ScRuGa (space group P-62m) / r²SCAN / λ_dip (reflectance) 500 nm / reflectivity at the dip wavelength 47 %
Sr5As2P6 (space group C2/m) / r²SCAN+rVV10 shifted to the HSE06 gap / refractive index at 589 nm at 43° to the c axis 3.57 / b-axis refractive index at 589 nm 3.59 / refractive index at 589 nm in a direction 26° from the a axis 3.73